With DFT-r2SCAN, we obtain for an O atom (bonded to 1 In, 1 Ga and 2 Zn at 1.87 to 2.24 Å) in amorphous InGaZnO4 (cooled at 3 K/ps) (defect-free, quenched sample 3) (remark: such values missed their lab check; a learned potential made the glass) a quadrupole coupling C_Q of ¹⁷O of -3.47 MHz and a field-gradient asymmetry η of 0.80.